Calculated properties

rhombohedral In2PSb (R-3m), (11-20) surface plane, 4.0-Å-thick slab by DFT-PBE => surface energy 0.4 J/m2
orthorhombic TaWSe4 (Pmmn), ultrathin sheet, 1-layer by PBE+D3(BJ) => mean distance to the nearest neighbour 2.557 Å, height between the outermost atoms 3.412 Å, lattice constant a 3.367 Å, lattice constant b 5.843 Å
rhombohedral TiTaC2 (R-3m), (11-20) surface plane, 4.6-Å-thick slab by DFT-PBEsol => work function 4.1 eV
cubic B4P3N (P-43m) by MACE-MPA-0+D3(BJ) (machine-learned potential) => bulk modulus 149 GPa
triclinic La4ScIn3O12 (P-1) by MACE-MPA-0+D3(BJ) (machine-learned potential) => shear modulus (Hill average) 64.67 GPa, Young's modulus (Hill average) 170.1 GPa, highest zone-centre vibration of the computed cell 602.1 cm⁻¹, energy of mixing from LaInO3 and LaScO3 in the Pnma structure 1.410 meV/atom
2H beta-gallium(II) selenide by PET-OMAD-S (machine-learned potential) (remark: doubtful: it includes the strain energy of another functional's geometry) => formation energy -0.6 eV/atom; vs experimental value: GaSe (phase not stated): formation enthalpy -35 kcal/mol (298 K, combustion calorimetry)
cubic cobalt triantimonide (CoSb3) (Im-3), Ru substitutional on Co, with 12.5% ruthenium by DFT-PBE => calculated gap between filled and empty levels 0.000 eV
alpha-gallium(III) nitride, (10-10) surface plane, 5.5-Å-thick slab by WC => ionization energy 6.0 eV; vs experimental value: GaN (P63mc): ionisation energy 7.5 eV (p-type; sum of electron affinity and band gap)
orthorhombic germanium monoselenide, ultrathin sheet, number of layers: 3 by rev-vdW-DF2 (remark: doubtful) => cleavage energy 0.5 J/m2
HfTiO4 (P21), neutral O vacancy (site 1 of 4), 24-atom cell, from the pure elements by DFT-r2SCAN (remark: doubtful: it includes the strain energy of another functional's geometry) => formation energy 6.0 eV
zinc-blende ZnTe, (1 1 0) surface plane, 15.0-Å-thick slab by DFT-PBEsol => calculated band gap 1.6 eV; vs experimental value: bulk ZnTe (zincblende, F-43m): band gap 2.28 eV (300 K)
monoclinic Zn2SSe (Cm), (0 1 0) surface plane, 7.8-Å-thick slab by PBE0@PBE => electron affinity 2.9 eV